Task: estimate the DFT-HSE06 result for triclinic Mg$_5$Ta$_4$O$_{15}$ [P1, No. 1].
Answer: computed minimum vertical gap between the valence and conduction bands 4.95 eV

Q: What does DFT-r2SCAN give for rhombohedral CoPt$_2$B$_2$ [R$\bar{3}$m, No. 166]?
A: The formation enthalpy is -0.08 eV/atom.

Q: What does DFT-r2SCAN give for Sr15Ta8MoO24N8 [P1] (remark: the magnetic order is undecided)?
A: The magnetization M is 0.07 Bohr magnetons per atom.

Q: What does DFT-r2SCAN give for a (110) slab of cubic NaBaScMoO$_6$ [F$\bar{4}$3m, No. 216]?
A: The surface energy σ is 1.18 J/m2.

Q: What does DFT-r2SCAN give for the (101) surface of Zr2Ni3Si4 [Cmce] (no spin)?
A: The WF is 4.36 eV.

Task: estimate the DFT-r2SCAN result for cubic Tl$_{12}$SiO$_4$(TeO$_3$)$_4$ [I$\bar{4}$3m, No. 217].
Answer: magnetization M 0.00 Bohr magnetons per atom

Q: What does r²SCAN+rVV10 give for a (10$\bar{1}$1) slab of hexagonal Na$_2$Cd [P6$_3$/mmc, No. 194]?
A: The surface energy σ is 0.18 J/m2.

Q: What does r²SCANh give for tetragonal Zn$_2$SnSiAs$_4$ [I$\bar{4}$, No. 82]?
A: The V/N is 23.2 Å³ per atom.

Q: What does DFT-r2SCAN give for orthorhombic BeGaAlO$_4$ [Pnma, No. 62]?
A: The V/N is 8.6 Å³ per atom.

Q: What does DFT-r2SCAN give for monoclinic Ba$_2$Ti$_3$O$_8$ [C2/m, No. 12]?
A: The formation enthalpy is -3.34 eV/atom.

Task: estimate the DFT-r2SCAN result for a (011) slab of orthorhombic Ag$_3$SF [Pnma, No. 62].
Answer: r2SCAN-calculated energy of nondissociative adsorption of H$_2$ -0.07 eV

Task: estimate the RPBE result for a (11$\bar{2}$0) slab of rhombohedral Cu$_2$Ga [R3m, No. 160] (remark: on the Cu2Ga side of (11−20), C next to Cu, O to Cu and Ga).
Answer: RPBE dissociative adsorption energy of CO$_2$ (adjacent fragments) 0.63 eV